Simulation summary

orthorhombic MgPdGa in Pnma, (100) surface plane, 11.6 Å thick film | HSE06 | electronic density of states near the Fermi level (within about 0.2 eV): 0.340 states/eV per atom